Computed values

We ran r²SCAN ΔSCF on r²SCAN+rVV10 geometries on an I atom (bonded to H, and to Ru of the surface) of intact adsorbed HI on pristine ruthenium (0001) substrate (at a coverage of 0.99/nm²) (remark: not checked against measurements; at best metastable, as a reacted form is lower) and found that its core-level I 3d5/2 binding-energy shift (relative to I bonded to H in gaseous HI, after adding the adsorbate-free surface's work function) is -1.78 eV, its initial-state part of the I 3d5/2 shift (relative to I bonded to H in gaseous HI, after adding the adsorbate-free surface's work function) is 1.84 eV and its final-state (screening) part of the I 3d5/2 shift (relative to I bonded to H in gaseous HI, after adding the adsorbate-free surface's work function) is -3.62 eV.

We ran PBEsol ΔSCF on r²SCAN+rVV10 geometries on an I atom (in I3Si; bonded to Si) of reacted SiI4 (split into I3Si (on Al and O) and I (on Al)) on bare, unpassivated (0001) surface of the α polymorph of Al2O3 (at a coverage of 0.73/nm²) (remark: not checked against measurements; other products may be lower) and found that its core-level I 3d5/2 binding-energy shift (relative to I bonded to Si in gaseous SiI4) is -0.76 eV.